Calculated properties

Crystal, Case, Theory, Remark, Result
gaseous CoCl2(OMe2), name: dichloro(dimethyl ether)cobalt, PBE0-D3(BJ)//ωB97X-D3(BJ), not checked against measurements, vertical ionization energy 9.34 eV; adiabatic ionization energy 8.91 eV; vertical electron affinity 1.28 eV; adiabatic electron affinity (the anion is in loosely held pieces) 1.80 eV; anion vertical detachment energy (the anion is in loosely held pieces) 2.74 eV
gaseous Si(CF3), name: (trifluoromethyl)silicon, CCSD(T)//ωB97X-D3(BJ), not checked against measurements, vertical ionization energy 8.48 eV; adiabatic ionization energy (the cation is rearranged) 6.58 eV; vertical electron affinity 1.72 eV; anion vertical detachment energy 1.99 eV
gaseous RuF2(OH), name: difluoro(hydroxo)ruthenium, B2GP-PLYP-D3(BJ)//ωB97X-D3(BJ), not checked against measurements; spin-contaminated, vertical ionization energy 10.99 eV
gaseous C2F3Cl, name: chlorotrifluoroethylene, ωB97M-V//ωB97X-D3(BJ), -, vertical ionization energy 9.96 eV; adiabatic ionization energy 9.50 eV; adiabatic electron affinity 0.20 eV
gaseous SiMe3(NiPr2), name: (diisopropylamino)trimethylsilane, ωB97M-V//ωB97X-D3(BJ), not checked against measurements, vertical ionization energy 7.67 eV; adiabatic ionization energy 7.25 eV
gaseous GaCl3(CO), name: carbonyltrichlorogallium, PBE0-D3(BJ)//ωB97X-D3(BJ), not checked against measurements, vertical ionization energy 11.05 eV; adiabatic ionization energy 10.60 eV; vertical electron affinity 0.36 eV; adiabatic electron affinity 2.04 eV; anion vertical detachment energy 3.21 eV
gaseous MoO2Cl2(OH2), name: aquadichlorodioxomolybdenum, r2SCAN-D4//ωB97X-D3(BJ), not checked against measurements, vertical ionization energy 10.93 eV; adiabatic ionization energy 10.29 eV; vertical electron affinity 1.02 eV; adiabatic electron affinity (the anion is in loosely held pieces) 2.50 eV; anion vertical detachment energy (the anion is in loosely held pieces) 3.17 eV
gaseous Co(OH)2, name: dihydroxocobalt, r2SCAN-D4//ωB97X-D3(BJ), not checked against measurements, vertical ionization energy 9.20 eV; adiabatic ionization energy 8.87 eV; vertical electron affinity 1.15 eV; adiabatic electron affinity 1.37 eV; anion vertical detachment energy 1.59 eV